DD-RSH-CAM predicts that Mo on Al's site in rhombohedral LaAlO3 (R-3c) has a nearest-neighbor Mo-O distance (charge state +3) of 1.87 Å, an off-center distance of the Mo dopant, charge state +3 of 0.00 Å, a nearest-neighbor Mo-O distance (charge state +2) of 1.87 Å, an off-center distance of the Mo dopant, charge state +2 of 0.00 Å, a nearest-neighbor Mo-O distance (charge state +1) of 1.96 Å and an off-center distance of the Mo dopant, charge state +1 of 0.00 Å.